DFT results

With GGA-PBEsol, we obtain for ordered Na0.5Li0.5TaO3 (space group R3) (under uniaxial strain of -1.5% in the [1-100] direction) (remark: doubtful) a hole mass (harmonic mean over directions) of 2.304 m_e.
Calculations on GeCP2H5I3 (space group Amm2) with GGA-PBE yield a formation energy of 0.07 eV/atom.
With MS2, we obtain for cubic perovskite CsPbCl3 a calculated band gap of 2.05 eV.
Calculations on GeSi6C7 (space group R3m) (uniaxial ε_[11-20] = +1%, ε⊥ = 0) with GFN1-xTB (tight binding) (remark: doubtful) yield an electron effective mass of 0.52 m_e.
Calculations on ordered Ba0.5Sr0.5TiO3 (space group Fm-3m) ((110) in-plane biaxial strain of +1.5%) with PET-OMat-S+D3(BJ) (machine-learned potential) yield an energy relative to the unstrained cell of 6.159 meV/atom and a mean in-plane stress, positive in tension of 5.136 GPa.
With GGA-PBE, we obtain for fcc Ru a density of states within about 0.2 eV of the Fermi level of 1.117 states/eV per atom and a mean Fermi velocity of 6.645 10⁵ m/s.
With GGA-PBEsol, we obtain for the scandium aluminum indium nitride Sc2AlIn3N6 (space group C2/m) (strained +1.12% in shear between [100] and [010]) a calculated smallest direct gap of 2.286 eV.
Calculations on MnAlPb intermetallic (space group P4/nmm) with DFT-LDA yield a magnetic moment of 0.65 μB/atom.